Calculated properties

At the HSE level, YScSiO5 (C2/c) shows a formation enthalpy of -3.49 eV per atom. According to r²SCAN, rutile niobium dioxide (100) (P4_2/mnm) has an electron work function of 4.93 eV. At the r2SCAN+rVV10 level, Ba2GaBi2P2 (Cccm) shows a density of 6.33 g/cm³, a decomposition energy ΔE_d (compound minus competing phases) of 76 meV atom⁻¹, an atomization energy per atom of 3.60 eV per atom and a Fermi-level density of states of 0.43 per eV per atom. According to r²SCAN, Ti3TaN4 (Pm-3m) has a G-modulus of 195 GPa and an elastic modulus of 485 GPa. At the r2SCAN, of the electrons alone, at long wavelengths level, hafnium pyrophosphate (HfP2O7) (P2_12_12_1) shows a n_max − n_min of 0.005 and a refractive index of 1.637. At the r2SCAN+rVV10 level, CaGd2ThAs4 (Cmmm) shows a largest site-resolved magnetic moment of 7.04 μ_B, a J_s of 0.00 T, a Fermi-level spin polarization magnitude of 0.00 % and an energy of the lowest non-ferromagnetic order relative to the ferromagnetic state of -6.9 meV per magnetic atom. At the r2SCAN, harmonic level, Ca3Fe2O7 (Cmc2_1) shows a lowest optical phonon frequency ω_opt(Γ) in r2SCAN (< 0 if imaginary) of -250 cm-1, a highest Γ-point phonon frequency without LO-TO splitting (r2SCAN) of 606 cm-1, an ω_min at cell-doubling q-points (r2SCAN, negative if imaginary) of -242 cm-1, a softest unstable phonon frequency calculated with the r2SCAN functional (negative, or 0 if there is none) of -250 cm-1 and a highest frequency in the r²SCAN phonon dispersion of 612 cm-1. According to r²SCAN, TiTa3B8 (P6/mmm) has a net magnetization of 0.00 μB per atom. According to r²SCAN, ScNb3O6 (P6_322) has an ion-clamped dielectric constant of 9.00, a frequency of the lowest Γ-point optical mode of 80 cm-1 and an ω_max(Γ) with LO–TO splitting of 722 cm-1. At the r2SCAN+rVV10 level, ordered Sn0.4Ge0.6Te (R3m) shows a cell volume per atom of 29.1 Å^3/atom. At the HSE level, LiAl3O4(OH)2 (R3m) shows a theoretical minimum direct energy gap of 7.98 eV. According to r²SCAN, the (0001) surface of Ti6Ge2N9 (R-3m) has a γ_surf of 0.06 J/m².